Computed values

the reaction Mo(CH2CHCH2)Cp(CO)2* → Mo(CH2CHCH2)(CO)2* + (Cp)* on Mo(110) precovered with 4.6 O per nm², 1.75 nm² cell by harmonic transition-state theory on r²SCAN+rVV10//rev-vdW-DF2 (remark: the same calculation in rev-vdW-DF2 missed its lab check on clean surfaces' barriers; the barrier may be too high, as the path starts above the reactants' lowest state; DFT didn't follow the whole path; may be too fast, as any rise to the separated fragments isn't counted) → log10 of the forward rate constant in s⁻¹ at 200 °C -11.1, log10 of the forward rate constant in s⁻¹ at 300 °C -6.7, log10 of the forward rate constant in s⁻¹ at 400 °C -3.7
HCOOH* → HCOO* + H* on Cp-precovered Ru(0001) (1.9 Cp/nm²), A = 1.59 nm² by harmonic transition-state theory on optB88-vdW//rev-vdW-DF2 (remark: the same calculation in rev-vdW-DF2 missed its lab check on clean surfaces' barriers) → log10 of the forward rate constant in s⁻¹ at 200 °C 13.0, log10 of the forward rate constant in s⁻¹ at 300 °C 13.1, log10 of the forward rate constant in s⁻¹ at 400 °C 13.1, log10 of the backward rate constant in site⁻¹ s⁻¹ at 300 °C and unit coverages 1.1
reaction Al(hfac)(CH3)* → Al(CH3)* + hfac* on Al/Cu-terminated η2-CuAl(001) (axes b < c < a), hfac: hexafluoroacetylacetonate by harmonic transition-state theory on rev-vdW-DF2 (remark: this method missed its lab check on barriers; a lower path, on which other bonds change too, may exist) → log10 of the forward rate constant in s⁻¹ at 200 °C -6.7, log10 of the forward rate constant in s⁻¹ at 300 °C -3.1, log10 of the forward rate constant in s⁻¹ at 400 °C -0.6, log10 of the backward rate constant in site⁻¹ s⁻¹ at 300 °C and unit coverages 6.0
the reaction Ti(C6H6)2* → Ti(cyclo[CCHCHCHCHCH])(C6H6)* + H* on Si-terminated C54-TiSi2(111) precovered with 8.8 Si per nm², 1.82 nm² cell by harmonic transition-state theory on r²SCAN+rVV10//rev-vdW-DF2 (remark: the same calculation in rev-vdW-DF2 missed its lab check on clean surfaces' barriers; the search may have missed a lower arrangement of the layer; may be too fast, as any rise to the separated fragments isn't counted) → log10 of the forward rate constant in s⁻¹ at 200 °C 1.0, log10 of the forward rate constant in s⁻¹ at 300 °C 3.1, log10 of the forward rate constant in s⁻¹ at 400 °C 4.5, base-10 logarithm of the reactive sticking coefficient at 300 °C 0.0
decomposition of SiH3N(CH3)2* to N(CH3)2* + SiH3* on t-MoSi2(112) with Si termination and a precoverage of 1.8 C6H6/nm², A = 1.65 nm² by harmonic transition-state theory on r²SCAN+rVV10//rev-vdW-DF2 (remark: the same calculation in rev-vdW-DF2 missed its lab check on clean surfaces' barriers; an adsorbed state may be short-lived; the barrier may be too high, as the path starts above the reactants' lowest state; the surface itself rearranges; may be too fast, as any rise to the separated fragments isn't counted) → log10 of the forward rate constant in s⁻¹ at 200 °C 1.3, log10 of the forward rate constant in s⁻¹ at 300 °C 3.4, log10 of the forward rate constant in s⁻¹ at 400 °C 4.8
reaction C2H2* → 2 CH* on Al-terminated θ-CuAl2(001) precovered with 5.5 N per nm², A = 1.46 nm² by harmonic transition-state theory on RPBE//rev-vdW-DF2 (remark: the surface itself rearranges; the layer rearranges into a higher form than its reference, and a lower one may exist; an adsorbed state may be short-lived; the barrier may be too high, as the path starts above the reactants' lowest state) → log10 of the forward rate constant in s⁻¹ at 200 °C 1.4, log10 of the forward rate constant in s⁻¹ at 300 °C 3.4, log10 of the forward rate constant in s⁻¹ at 400 °C 4.8
the reaction Co(tmeda)Cl2* + Si(CH3)3* → Co(tmeda)Cl* + SiCl(CH3)3* on Co(0001), tmeda: tetramethylethylenediamine by harmonic transition-state theory on rev-vdW-DF2 (remark: this method missed its lab check on barriers; a bond is so stretched that an adsorbate may be little more than its pieces; the barrier may be far too high, as the path may not begin at the reactant's lowest pose; the path may not begin at the reactant's pose; only an estimate, as no saddle converged) → log10 of the forward rate constant in s⁻¹ at 200 °C, per site at unit coverages -6.6, log10 of the forward rate constant in s⁻¹ at 300 °C, per site at unit coverages -3.1, log10 of the forward rate constant in s⁻¹ at 400 °C, per site at unit coverages -0.7
surface reaction CH3CHCHC_ads → CH2CHCHC_ads + H_ads on RuAl(110), Al/Ru termination by harmonic transition-state theory on r²SCAN+rVV10//rev-vdW-DF2 (remark: the same calculation in rev-vdW-DF2 missed its lab check on barriers; the slab's lower magnetic state isn't used) → log10 of the forward rate constant in s⁻¹ at 200 °C 8.4, log10 of the forward rate constant in s⁻¹ at 300 °C 9.0, log10 of the forward rate constant in s⁻¹ at 400 °C 9.4, log10 of the backward rate constant in site⁻¹ s⁻¹ at 300 °C and unit coverages 6.9
reaction Pt(MeCp)(CH3)3* + H* → Pt(MeCp)(CH3)2* + CH4* on Pt(111) by harmonic transition-state theory on RPBE//rev-vdW-DF2 → log10 of the forward rate constant in s⁻¹ at 200 °C, per site at unit coverages -0.9, log10 of the forward rate constant in s⁻¹ at 300 °C, per site at unit coverages 1.6, log10 of the forward rate constant in s⁻¹ at 400 °C, per site at unit coverages 3.4
cleavage of iodine from surface-bound SiFI2, with SiFI and I both staying adsorbed, on Mo5Si3(110) terminated by silicon by harmonic transition-state theory on rev-vdW-DF2 (remark: this method missed its lab check on barriers; further bonds break past the saddle) → log10 of the forward rate constant in s⁻¹ at 200 °C 11.9, log10 of the forward rate constant in s⁻¹ at 300 °C 12.0, log10 of the forward rate constant in s⁻¹ at 400 °C 12.1, log10 of the backward rate constant in site⁻¹ s⁻¹ at 300 °C and unit coverages 4.0
decomposition of Zr(C2H5)F3* to ZrF3* + C2H5* on D0₂₃-structured (I4/mmm) ZrAl3(110) with Al termination by harmonic transition-state theory on RPBE//rev-vdW-DF2 → log10 of the forward rate constant in s⁻¹ at 200 °C 6.2, log10 of the forward rate constant in s⁻¹ at 300 °C 7.6, log10 of the forward rate constant in s⁻¹ at 400 °C 8.5, log10 of the backward rate constant in site⁻¹ s⁻¹ at 300 °C and unit coverages 7.9
the reaction Ir(CH2CHCH2)3* + O* → Ir(CH2CHCH2)2(CH2CHCH)* + OH* on Ir(111) precovered with 7.4 O per nm², 1.61 nm² cell by harmonic transition-state theory on RPBE//rev-vdW-DF2 (remark: the barrier may be far too high, as the path may not begin at the reactant's lowest pose; may be too fast, as any rise to the separated fragments isn't counted) → log10 of the forward rate constant in s⁻¹ at 200 °C, per site at unit coverages -3.6, log10 of the forward rate constant in s⁻¹ at 300 °C, per site at unit coverages -0.7, log10 of the forward rate constant in s⁻¹ at 400 °C, per site at unit coverages 1.3
reaction Rh(EtCp)(CO)2* → Rh(cyclo[C(CHCH3)CHCHCHCH])(CO)2* + H* on Rh(111) precovered with 5.7 NH per nm², A = 1.57 nm² by harmonic transition-state theory on rev-vdW-DF2 (remark: this method missed its lab check on clean surfaces' barriers; may be too fast, as any rise to the separated fragments isn't counted) → log10 of the forward rate constant in s⁻¹ at 200 °C 6.2, log10 of the forward rate constant in s⁻¹ at 300 °C 7.3, log10 of the forward rate constant in s⁻¹ at 400 °C 8.2, log10 of the reactive sticking coefficient at 300 °C, neglecting site blocking by the layer 0.0
the reaction SiHN(CH3)2* → SiN(CH3)2* + H* on Ni/Si-terminated NiSi(010) (axes b < a < c) by harmonic transition-state theory on optB88-vdW//rev-vdW-DF2 (remark: the same calculation in rev-vdW-DF2 missed its lab check on barriers) → log10 of the forward rate constant in s⁻¹ at 200 °C 7.0, log10 of the forward rate constant in s⁻¹ at 300 °C 8.5, log10 of the forward rate constant in s⁻¹ at 400 °C 9.5, log10 of the backward rate constant in site⁻¹ s⁻¹ at 300 °C and unit coverages 8.2
reaction Al(C2H5)(EtCp)* → Al(C2H5)* + (EtCp)* on Al-terminated NiAl(100) by harmonic transition-state theory on optB88-vdW//rev-vdW-DF2 (remark: the same calculation in rev-vdW-DF2 missed its lab check on barriers; an adsorbate's ring lies on the surface, and has nearly left its metal; no saddle, as the path falls straight to the products) → log10 of the forward rate constant in s⁻¹ at 200 °C 10.9, log10 of the forward rate constant in s⁻¹ at 300 °C 11.3, log10 of the forward rate constant in s⁻¹ at 400 °C 11.6
surface reaction COH_ads → CO_ads + H_ads on Ti5Si3(0001), Si/Ti termination by harmonic transition-state theory on rev-vdW-DF2 (remark: this method missed its lab check on barriers; the program warned about an electronic state) → log10 of the forward rate constant in s⁻¹ at 200 °C 11.7, log10 of the forward rate constant in s⁻¹ at 300 °C 12.0, log10 of the forward rate constant in s⁻¹ at 400 °C 12.2, log10 of the backward rate constant in site⁻¹ s⁻¹ at 300 °C and unit coverages -6.8
splitting of surface-bound SiH3OCH3 into surface-bound CH3O and SiH3 on the Si-terminated (210) face of HfSi (b shortest, a longest) by harmonic transition-state theory on RPBE//rev-vdW-DF2 → log10 of the forward rate constant in s⁻¹ at 200 °C 9.9, log10 of the forward rate constant in s⁻¹ at 300 °C 10.3, log10 of the forward rate constant in s⁻¹ at 400 °C 10.7, log10 of the backward rate constant in site⁻¹ s⁻¹ at 300 °C and unit coverages 6.4, base-10 logarithm of the reactive sticking coefficient at 300 °C -1.2
reaction SiF3* → SiF2* + F* on Si-terminated ZrSi2(021) (axes c < a < b) by harmonic transition-state theory on r²SCAN+rVV10//rev-vdW-DF2 (remark: the same calculation in rev-vdW-DF2 missed its lab check on barriers; the barrier may be too low, as DFT didn't follow the whole path) → log10 of the forward rate constant in s⁻¹ at 200 °C -0.3, log10 of the forward rate constant in s⁻¹ at 300 °C 2.1, log10 of the forward rate constant in s⁻¹ at 400 °C 3.7, log10 of the backward rate constant in site⁻¹ s⁻¹ at 300 °C and unit coverages 2.3
dissociation of adsorbed Si3H8 into adsorbed SiH3SiHSiH3 and adsorbed H on Ni-terminated δ-Ni2Si(100), axes ordered b < a < c, at a PF3 precoverage of 2.9 nm⁻², A = 1.05 nm² by harmonic transition-state theory on rev-vdW-DF2 (remark: this method missed its lab check on clean surfaces' barriers; the layer rearranges into a higher form than its reference, and a lower one may exist; an adsorbate has partly split; it may split as it lands) → log10 of the forward rate constant in s⁻¹ at 200 °C 12.4, log10 of the forward rate constant in s⁻¹ at 300 °C 12.5, log10 of the forward rate constant in s⁻¹ at 400 °C 12.7
reaction Co(iPr-amd)2* → Co(iPr-amd)* + iPr-amd* on Co/Si-terminated CoSi(100) precovered with 10.2 H per nm², 1.56 nm² cell, iPr-amd: N,N'-diisopropylacetamidinate by harmonic transition-state theory on optB88-vdW//rev-vdW-DF2 (remark: the same calculation in rev-vdW-DF2 missed its lab check on clean surfaces' barriers; close to its periodic image, so may depend on the cell's size; only an estimate, as no saddle converged; may be too fast, as any rise to the separated fragments isn't counted) → log10 of the forward rate constant in s⁻¹ at 200 °C 13.0, log10 of the forward rate constant in s⁻¹ at 300 °C 13.1, log10 of the forward rate constant in s⁻¹ at 400 °C 13.1
elementary step CH2CH* → C2H2* + H* over Al/Rh-terminated RhAl(110) with 15.8 Al adatoms per nm², A = 1.01 nm² by harmonic transition-state theory on RPBE//rev-vdW-DF2 (remark: the surface itself rearranges) → log10 of the forward rate constant in s⁻¹ at 200 °C 2.7, log10 of the forward rate constant in s⁻¹ at 300 °C 4.6, log10 of the forward rate constant in s⁻¹ at 400 °C 5.9, log10 of the backward rate constant in site⁻¹ s⁻¹ at 300 °C and unit coverages 7.9
reaction AlH3(N(CH3)3)* → AlH3* + N(CH3)3* on Al-terminated γ-TiAl(110) precovered with 17.5 Al per nm², A = 1.37 nm² by harmonic transition-state theory on r²SCAN+rVV10//rev-vdW-DF2 (remark: the same calculation in rev-vdW-DF2 missed its lab check on clean surfaces' barriers; the slab's lower magnetic state isn't used; may be too fast, as any rise to the separated fragments isn't counted) → log10 of the forward rate constant in s⁻¹ at 200 °C 2.9, log10 of the forward rate constant in s⁻¹ at 300 °C 4.8, log10 of the forward rate constant in s⁻¹ at 400 °C 6.1, base-10 logarithm of the reactive sticking coefficient at 300 °C -0.1
surface reaction CH3NCH2_ads → CH3NCH_ads + H_ads on CoSi2(110), Co/Si termination by harmonic transition-state theory on RPBE//rev-vdW-DF2 → log10 of the forward rate constant in s⁻¹ at 200 °C 7.0, log10 of the forward rate constant in s⁻¹ at 300 °C 8.0, log10 of the forward rate constant in s⁻¹ at 400 °C 8.8, log10 of the backward rate constant in site⁻¹ s⁻¹ at 300 °C and unit coverages 9.2, base-10 logarithm of the reactive sticking coefficient at 300 °C -0.4
cleavage of hydrogen from surface-bound AlHCl, with AlCl and H both staying adsorbed, on Ni2Al3(10-11) terminated by aluminum by harmonic transition-state theory on RPBE//rev-vdW-DF2 → log10 of the forward rate constant in s⁻¹ at 200 °C 9.3, log10 of the forward rate constant in s⁻¹ at 300 °C 9.9, log10 of the forward rate constant in s⁻¹ at 400 °C 10.4, log10 of the backward rate constant in site⁻¹ s⁻¹ at 300 °C and unit coverages 7.2
reaction Sc(N(CH3)2)3* → Sc(CH3NCH2)(N(CH3)2)2* + H* on Al/Sc-terminated Al3Sc(111) precovered with 3.4 N(CH3)2 per nm², A = 2.03 nm² by harmonic transition-state theory on r²SCAN+rVV10//rev-vdW-DF2 (remark: the same calculation in rev-vdW-DF2 missed its lab check on clean surfaces' barriers; the layer rearranges into a higher form than its reference, and a lower one may exist; an adsorbed state may be short-lived; the surface itself rearranges; may be too fast, as any rise to the separated fragments isn't counted) → log10 of the forward rate constant in s⁻¹ at 200 °C 4.6, log10 of the forward rate constant in s⁻¹ at 300 °C 6.0, log10 of the forward rate constant in s⁻¹ at 400 °C 6.9